Calculated properties

a single Cu adatom on monolayer WS2 was studied in r2SCAN+rVV10, where its distance to the closest S atom at the energetically most favorable site equals 2.25 Å, its height above the topmost atom of the clean surface at the most stable adsorption site equals 1.29 Å, its Bader charge at the lowest-energy site equals 0.36 e and its size of the adatom's Hirshfeld spin moment at its lowest-energy binding site equals 0.38 Bohr magnetons.